Computed values

Q: What does rev-vdW-DF2 give for the conversion of gaseous IrH(PF3)4 + 1/2 HCOOH into solid iridium and the gaseous by-products 4 PF3 + 1/2 HCHO + 1/2 H2O (remark: this method missed its lab check, putting depositions too far uphill)?
A: The reaction energy from total electronic energies is 2.19 eV, the free energy of reaction, ΔGr, at 200 °C and a partial pressure of 1 bar for each gas is -0.72 eV, the free energy of reaction, ΔGr, at 300 °C and a partial pressure of 1 bar for each gas is -1.27 eV and the free energy of reaction, ΔGr, at 400 °C and a partial pressure of 1 bar for each gas is -1.81 eV.

Q: What does r²SCAN+rVV10//rev-vdW-DF2 give for the reaction Ni(CH2CHCH2)Cp(g) + 2/3 Si3H8(g) → NiSi2(s) + 4 C2H2(g) + 11/3 H2(g) (remark: this method missed its lab check, putting depositions too far uphill)?
A: The reaction energy from total electronic energies is 7.17 eV, the free energy of reaction, ΔGr, at 200 °C and a partial pressure of 1 bar for each gas is 2.71 eV, the free energy of reaction, ΔGr, at 300 °C and a partial pressure of 1 bar for each gas is 1.91 eV and the free energy of reaction, ΔGr, at 400 °C and a partial pressure of 1 bar for each gas is 1.10 eV.

Task: estimate the optB88-vdW//rev-vdW-DF2 result for the reaction Ti(N(CH3)2)4(g) + 2/3 Si3H8(g) → TiSi2(s) + 4 CH3NCH2(g) + 14/3 H2(g) (remark: this method missed its lab check, putting depositions too far uphill).
Answer: reaction energy from total electronic energies 4.91 eV, free energy of reaction, ΔGr, at 200 °C and a partial pressure of 1 bar for each gas -0.11 eV, free energy of reaction, ΔGr, at 300 °C and a partial pressure of 1 bar for each gas -0.99 eV and free energy of reaction, ΔGr, at 400 °C and a partial pressure of 1 bar for each gas -1.88 eV

Q: What does optB88-vdW//rev-vdW-DF2 give for deposition of solid Mo from gaseous Mo(CH2CHCH2)4 and CH3CH2OH by Mo(CH2CHCH2)4 + 2 CH3CH2OH → Mo + 4 CH3CHCH2 + 2 CH3CHO, with all other species gaseous (remark: this method missed its lab check, putting depositions too far uphill)?
A: The reaction energy from total electronic energies is -0.35 eV, the free energy of reaction, ΔGr, at 200 °C and a partial pressure of 1 bar for each gas is -3.63 eV, the free energy of reaction, ΔGr, at 300 °C and a partial pressure of 1 bar for each gas is -4.25 eV and the free energy of reaction, ΔGr, at 400 °C and a partial pressure of 1 bar for each gas is -4.86 eV.

Task: estimate the optB88-vdW//rev-vdW-DF2 result for the reaction 4 IrAl(s) + IrH(PF3)4(g) → 4 AlF3(s) + 2 Ir2P(s) + IrP2(s) + 1/2 H2(g) (remark: this method missed its lab check, putting depositions too far uphill).
Answer: reaction energy from total electronic energies -17.66 eV, free energy of reaction, ΔGr, at 200 °C and a partial pressure of 1 bar for each gas -16.27 eV, free energy of reaction, ΔGr, at 300 °C and a partial pressure of 1 bar for each gas -15.98 eV and free energy of reaction, ΔGr, at 400 °C and a partial pressure of 1 bar for each gas -15.69 eV

Q: What does r²SCAN+rVV10//rev-vdW-DF2 give for the reaction Ti(CH3CH(CH3)O)4(g) + 6 Al(CH3)2Cl(g) → Al3Ti(s) + 3 Al(CH3)Cl2(g) + 4 CH3CHCH2(g) + 4 CO(g) + 8 H2(g) + 5 CH3(g) (remark: this method missed its lab check, putting depositions too far uphill)?
A: The reaction energy from total electronic energies is 23.85 eV, the free energy of reaction, ΔGr, at 200 °C and a partial pressure of 1 bar for each gas is 10.78 eV, the free energy of reaction, ΔGr, at 300 °C and a partial pressure of 1 bar for each gas is 8.56 eV and the free energy of reaction, ΔGr, at 400 °C and a partial pressure of 1 bar for each gas is 6.34 eV.

Task: estimate the r²SCAN+rVV10//rev-vdW-DF2 result for the reaction [NiCl2]2(g) + 7/5 Si2H6(g) → Ni2Si(s) + 2/5 SiHCl3(g) + 7/5 SiCl2(g) + 4 H2(g) (remark: this method missed its lab check, putting depositions too far uphill).
Answer: reaction energy from total electronic energies -3.89 eV, free energy of reaction, ΔGr, at 200 °C and a partial pressure of 1 bar for each gas -5.61 eV, free energy of reaction, ΔGr, at 300 °C and a partial pressure of 1 bar for each gas -5.92 eV and free energy of reaction, ΔGr, at 400 °C and a partial pressure of 1 bar for each gas -6.24 eV

Q: What does RPBE//rev-vdW-DF2 give for the reaction RuCp2(g) + 5 N2H4(g) → Ru(s) + 10 HCN(g) + 10 H2(g) (remark: this method missed its lab check, putting depositions too far uphill)?
A: The reaction energy from total electronic energies is 8.95 eV, the free energy of reaction, ΔGr, at 200 °C and a partial pressure of 1 bar for each gas is -3.49 eV, the free energy of reaction, ΔGr, at 300 °C and a partial pressure of 1 bar for each gas is -5.49 eV and the free energy of reaction, ΔGr, at 400 °C and a partial pressure of 1 bar for each gas is -7.53 eV.

Q: What does optB88-vdW//rev-vdW-DF2 give for the reaction 5 Al(C2H5)3(g) + TiI4(g) → TiAl(s) + 4 Al(C2H5)2I(g) + 7 C2H2(g) + 21/2 H2(g) (remark: this method missed its lab check, putting depositions too far uphill)?
A: The reaction energy from total electronic energies is 20.40 eV, the free energy of reaction, ΔGr, at 200 °C and a partial pressure of 1 bar for each gas is 8.16 eV, the free energy of reaction, ΔGr, at 300 °C and a partial pressure of 1 bar for each gas is 6.14 eV and the free energy of reaction, ΔGr, at 400 °C and a partial pressure of 1 bar for each gas is 4.09 eV.

Q: What does RPBE//rev-vdW-DF2 give for the reaction Al3Sc(s) + AlCl3(g) → ScCl3(s) + 4 Al(s) (remark: this method missed its lab check, putting depositions too far uphill)?
A: The reaction energy from total electronic energies is -0.90 eV, the free energy of reaction, ΔGr, at 200 °C and a partial pressure of 1 bar for each gas is -0.07 eV, the free energy of reaction, ΔGr, at 300 °C and a partial pressure of 1 bar for each gas is 0.09 eV and the free energy of reaction, ΔGr, at 400 °C and a partial pressure of 1 bar for each gas is 0.24 eV.

Q: What does rev-vdW-DF2 give for the reaction Mo(N(CH3)2)4(g) + 6 SiH2Cl2(g) → MoSi2(s) + 4 SiHCl3(g) + 4 CH3NCH2(g) + 6 H2(g) (remark: this method missed its lab check, putting depositions too far uphill)?
A: The reaction energy from total electronic energies is 1.28 eV, the free energy of reaction, ΔGr, at 200 °C and a partial pressure of 1 bar for each gas is -3.68 eV, the free energy of reaction, ΔGr, at 300 °C and a partial pressure of 1 bar for each gas is -4.54 eV and the free energy of reaction, ΔGr, at 400 °C and a partial pressure of 1 bar for each gas is -5.42 eV.

Q: What does rev-vdW-DF2 give for the reaction Co(iPr-amd)2(g) + 2/3 Si3H8(g) → CoSi2(s) + 2 CH3CCH(g) + 4 CH3CN(g) + C2H4(g) + 23/3 H2(g) (iPr-amd: N,N'-diisopropylacetamidinate) (remark: this method missed its lab check, putting depositions too far uphill)?
A: The reaction energy from total electronic energies is 8.48 eV, the free energy of reaction, ΔGr, at 200 °C and a partial pressure of 1 bar for each gas is -2.23 eV, the free energy of reaction, ΔGr, at 300 °C and a partial pressure of 1 bar for each gas is -4.08 eV and the free energy of reaction, ΔGr, at 400 °C and a partial pressure of 1 bar for each gas is -5.95 eV.

Q: What does r²SCAN+rVV10//rev-vdW-DF2 give for the reaction Co(tmeda)Cl2(g) + 3 Si2Cl6(g) → CoSi(s) + tmeda(g) + 5 SiCl4(g) (tmeda: tetramethylethylenediamine) (remark: this method missed its lab check, putting depositions too far uphill)?
A: The reaction energy from total electronic energies is -1.58 eV, the free energy of reaction, ΔGr, at 200 °C and a partial pressure of 1 bar for each gas is -2.74 eV, the free energy of reaction, ΔGr, at 300 °C and a partial pressure of 1 bar for each gas is -2.94 eV and the free energy of reaction, ΔGr, at 400 °C and a partial pressure of 1 bar for each gas is -3.13 eV.

Task: estimate the rev-vdW-DF2 result for the reaction 3 IrF6(g) + 19 SiH2I2(g) → Ir3Si5(s) + 9/2 SiF4(g) + 19/2 SiI4(g) + 19 H2(g) (remark: this method missed its lab check, putting depositions too far uphill).
Answer: reaction energy from total electronic energies -46.90 eV, free energy of reaction, ΔGr, at 200 °C and a partial pressure of 1 bar for each gas -51.06 eV, free energy of reaction, ΔGr, at 300 °C and a partial pressure of 1 bar for each gas -51.81 eV and free energy of reaction, ΔGr, at 400 °C and a partial pressure of 1 bar for each gas -52.61 eV

Q: What does rev-vdW-DF2 give for the reaction 3/2 NiAl(s) + Ni(EtCp)2(g) → 1/2 Ni5Al3(s) + 19/2 C(s) + 9/2 CH4(g) (remark: this method missed its lab check, putting depositions too far uphill)?
A: The reaction energy from total electronic energies is -6.07 eV, the free energy of reaction, ΔGr, at 200 °C and a partial pressure of 1 bar for each gas is -8.10 eV, the free energy of reaction, ΔGr, at 300 °C and a partial pressure of 1 bar for each gas is -8.47 eV and the free energy of reaction, ΔGr, at 400 °C and a partial pressure of 1 bar for each gas is -8.82 eV.

Task: estimate the rev-vdW-DF2 result for the reaction 3 Rh(Me-amd)(CO)2(g) + 4 SiH3CH3(g) → Rh3Si4(s) + 3 HMe-amd(g) + 2 C2H4(g) + 6 CO(g) + 13/2 H2(g) (HMe-amd: N,N'-dimethylacetamidine, Me-amd: N,N'-dimethylacetamidinate) (remark: this method missed its lab check, putting depositions too far uphill).
Answer: reaction energy from total electronic energies 0.76 eV, free energy of reaction, ΔGr, at 200 °C and a partial pressure of 1 bar for each gas -5.85 eV, free energy of reaction, ΔGr, at 300 °C and a partial pressure of 1 bar for each gas -7.10 eV and free energy of reaction, ΔGr, at 400 °C and a partial pressure of 1 bar for each gas -8.34 eV

Q: What does RPBE//rev-vdW-DF2 give for the reaction Pt(CH3)2(cod)(g) + SiH3N(CH3)2(g) → PtSi(s) + CH3NCH2(g) + 5 C2H2(g) + 6 H2(g) (cod: 1,5-cyclooctadiene) (remark: this method missed its lab check, putting depositions too far uphill)?
A: The reaction energy from total electronic energies is 11.33 eV, the free energy of reaction, ΔGr, at 200 °C and a partial pressure of 1 bar for each gas is 2.93 eV, the free energy of reaction, ΔGr, at 300 °C and a partial pressure of 1 bar for each gas is 1.49 eV and the free energy of reaction, ΔGr, at 400 °C and a partial pressure of 1 bar for each gas is 0.03 eV.

Q: What does optB88-vdW//rev-vdW-DF2 give for the reaction 2 CoCp(CO)2(g) + SiCl4(g) + 3 H2(g) → Co2Si(s) + 2 CpH(g) + 4 CO(g) + 4 HCl(g) (remark: this method missed its lab check, putting depositions too far uphill)?
A: The reaction energy from total electronic energies is 5.30 eV, the free energy of reaction, ΔGr, at 200 °C and a partial pressure of 1 bar for each gas is 2.22 eV, the free energy of reaction, ΔGr, at 300 °C and a partial pressure of 1 bar for each gas is 1.59 eV and the free energy of reaction, ΔGr, at 400 °C and a partial pressure of 1 bar for each gas is 0.99 eV.

Q: What does RPBE//rev-vdW-DF2 give for the reaction Ta((CH3)3CN)(N(CH3)2)3(g) → Ta(s) + CH3C(CH2)CH3(g) + 3 CH3NCH2(g) + 2 H2(g) + 1/2 N2(g) (remark: this method missed its lab check, putting depositions too far uphill)?
A: The reaction energy from total electronic energies is 4.52 eV, the free energy of reaction, ΔGr, at 200 °C and a partial pressure of 1 bar for each gas is -0.14 eV, the free energy of reaction, ΔGr, at 300 °C and a partial pressure of 1 bar for each gas is -0.96 eV and the free energy of reaction, ΔGr, at 400 °C and a partial pressure of 1 bar for each gas is -1.78 eV.

Q: What does RPBE//rev-vdW-DF2 give for the reaction Rh(CH2CHCH2)(CO)2(g) + 6 HCOOH(g) → Rh(s) + 11 CO(g) + 11/2 H2(g) + 3 H2O(g) (remark: this method missed its lab check, putting depositions too far uphill)?
A: The reaction energy from total electronic energies is 9.37 eV, the free energy of reaction, ΔGr, at 200 °C and a partial pressure of 1 bar for each gas is -0.57 eV, the free energy of reaction, ΔGr, at 300 °C and a partial pressure of 1 bar for each gas is -2.29 eV and the free energy of reaction, ΔGr, at 400 °C and a partial pressure of 1 bar for each gas is -4.01 eV.

Task: estimate the optB88-vdW//rev-vdW-DF2 result for the reaction 3 [Al(N(CH3)2)3]2(g) + Ru(CO)4(g) → RuAl6(s) + 9 HN(CH3)2(g) + 9 CH3NCH2(g) + 4 CO(g) (remark: this method missed its lab check, putting depositions too far uphill).
Answer: reaction energy from total electronic energies 22.30 eV, free energy of reaction, ΔGr, at 200 °C and a partial pressure of 1 bar for each gas 6.83 eV, free energy of reaction, ΔGr, at 300 °C and a partial pressure of 1 bar for each gas 3.87 eV and free energy of reaction, ΔGr, at 400 °C and a partial pressure of 1 bar for each gas 0.94 eV

Task: estimate the rev-vdW-DF2 result for the reaction Al(CH3CH(CH2)CH3)3(g) + RuCp2(g) → RuAl(s) + 2 CpH(g) + 3 CH3C(CH2)CH3(g) + 1/2 H2(g) (remark: this method missed its lab check, putting depositions too far uphill).
Answer: reaction energy from total electronic energies 0.85 eV, free energy of reaction, ΔGr, at 200 °C and a partial pressure of 1 bar for each gas -2.19 eV, free energy of reaction, ΔGr, at 300 °C and a partial pressure of 1 bar for each gas -2.76 eV and free energy of reaction, ΔGr, at 400 °C and a partial pressure of 1 bar for each gas -3.32 eV

Task: estimate the RPBE//rev-vdW-DF2 result for the reaction Ir(EtCp)(cod)(g) → Ir(s) + 39/4 C(s) + 21/4 CH4(g) (cod: 1,5-cyclooctadiene) (remark: this method missed its lab check, putting depositions too far uphill).
Answer: reaction energy from total electronic energies -5.19 eV, free energy of reaction, ΔGr, at 200 °C and a partial pressure of 1 bar for each gas -8.25 eV, free energy of reaction, ΔGr, at 300 °C and a partial pressure of 1 bar for each gas -8.82 eV and free energy of reaction, ΔGr, at 400 °C and a partial pressure of 1 bar for each gas -9.37 eV

Task: estimate the RPBE//rev-vdW-DF2 result for the reaction 4 Al3Ti(s) + TiCpCl3(g) → 5 TiC(s) + 11 Al(s) + 1/2 [AlCl3]2(g) + 5/2 H2(g) (remark: this method missed its lab check, putting depositions too far uphill).
Answer: reaction energy from total electronic energies -0.78 eV, free energy of reaction, ΔGr, at 200 °C and a partial pressure of 1 bar for each gas -2.63 eV, free energy of reaction, ΔGr, at 300 °C and a partial pressure of 1 bar for each gas -2.88 eV and free energy of reaction, ΔGr, at 400 °C and a partial pressure of 1 bar for each gas -3.12 eV

Q: What does r²SCAN+rVV10//rev-vdW-DF2 give for the reaction 3/4 WSi2(s) + WOF4(g) → 1/2 SiO2(s) + 7/4 W(s) + SiF4(g) (remark: this method missed its lab check, putting depositions too far uphill)?
A: The reaction energy from total electronic energies is -4.62 eV, the free energy of reaction, ΔGr, at 200 °C and a partial pressure of 1 bar for each gas is -4.40 eV, the free energy of reaction, ΔGr, at 300 °C and a partial pressure of 1 bar for each gas is -4.36 eV and the free energy of reaction, ΔGr, at 400 °C and a partial pressure of 1 bar for each gas is -4.33 eV.

Task: estimate the r²SCAN+rVV10//rev-vdW-DF2 result for the reaction 2 Ru(C6H6)(chd)(g) + 3 SiH4(g) → Ru2Si3(s) + 4 C6H6(g) + 8 H2(g) (chd: 1,3-cyclohexadiene) (remark: this method missed its lab check, putting depositions too far uphill).
Answer: reaction energy from total electronic energies -5.45 eV, free energy of reaction, ΔGr, at 200 °C and a partial pressure of 1 bar for each gas -10.03 eV, free energy of reaction, ΔGr, at 300 °C and a partial pressure of 1 bar for each gas -10.85 eV and free energy of reaction, ΔGr, at 400 °C and a partial pressure of 1 bar for each gas -11.69 eV

Task: estimate the rev-vdW-DF2 result for the reaction 3/2 Mo(s) + O3(g) → 3/2 MoO2(s) (remark: not checked against measurements).
Answer: reaction energy from total electronic energies -10.72 eV, free energy of reaction, ΔGr, at 200 °C and a partial pressure of 1 bar for each gas -9.65 eV, free energy of reaction, ΔGr, at 300 °C and a partial pressure of 1 bar for each gas -9.43 eV and free energy of reaction, ΔGr, at 400 °C and a partial pressure of 1 bar for each gas -9.23 eV

Task: estimate the optB88-vdW//rev-vdW-DF2 result for the reaction 2 Ni(CH2CHCH2)2(g) + 3 Al(CH3)3(g) → Ni2Al3(s) + 21/2 C2H2(g) + 13 H2(g) (remark: this method missed its lab check, putting depositions too far uphill).
Answer: reaction energy from total electronic energies 23.28 eV, free energy of reaction, ΔGr, at 200 °C and a partial pressure of 1 bar for each gas 9.38 eV, free energy of reaction, ΔGr, at 300 °C and a partial pressure of 1 bar for each gas 7.09 eV and free energy of reaction, ΔGr, at 400 °C and a partial pressure of 1 bar for each gas 4.75 eV

Task: estimate the RPBE//rev-vdW-DF2 result for the reaction Nb(CH3O)5(g) + 2 SiH3CH3(g) → NbSi2(s) + 5 HCHO(g) + 9/2 H2(g) + 2 CH4(g) (remark: this method missed its lab check, putting depositions too far uphill).
Answer: reaction energy from total electronic energies 5.83 eV, free energy of reaction, ΔGr, at 200 °C and a partial pressure of 1 bar for each gas -0.19 eV, free energy of reaction, ΔGr, at 300 °C and a partial pressure of 1 bar for each gas -1.24 eV and free energy of reaction, ΔGr, at 400 °C and a partial pressure of 1 bar for each gas -2.29 eV

Task: estimate the rev-vdW-DF2 result for the reaction Ta(N(CH3)2)5(g) + 2 SiHCl3(g) → TaSi2(s) + 5 HCN(g) + 1/2 H2(g) + 5 CH4(g) + 6 HCl(g) (remark: this method missed its lab check, putting depositions too far uphill).
Answer: reaction energy from total electronic energies 10.59 eV, free energy of reaction, ΔGr, at 200 °C and a partial pressure of 1 bar for each gas -0.09 eV, free energy of reaction, ΔGr, at 300 °C and a partial pressure of 1 bar for each gas -2.03 eV and free energy of reaction, ΔGr, at 400 °C and a partial pressure of 1 bar for each gas -3.97 eV

Q: What does rev-vdW-DF2 give for the reaction W(C6H6)2(g) + 2/3 Si3H8(g) → WSi2(s) + 2 C6H6(g) + 8/3 H2(g) (remark: this method missed its lab check, putting depositions too far uphill)?
A: The reaction energy from total electronic energies is -3.98 eV, the free energy of reaction, ΔGr, at 200 °C and a partial pressure of 1 bar for each gas is -5.65 eV, the free energy of reaction, ΔGr, at 300 °C and a partial pressure of 1 bar for each gas is -5.98 eV and the free energy of reaction, ΔGr, at 400 °C and a partial pressure of 1 bar for each gas is -6.31 eV.

Q: What does rev-vdW-DF2 give for the reaction CH3OH(g) → 1/4 CO2(g) + 3/4 CH4(g) + 1/2 H2O(g) (remark: not checked against measurements)?
A: The reaction energy from total electronic energies is -0.68 eV, the free energy of reaction, ΔGr, at 200 °C and a partial pressure of 1 bar for each gas is -0.99 eV, the free energy of reaction, ΔGr, at 300 °C and a partial pressure of 1 bar for each gas is -1.04 eV and the free energy of reaction, ΔGr, at 400 °C and a partial pressure of 1 bar for each gas is -1.09 eV.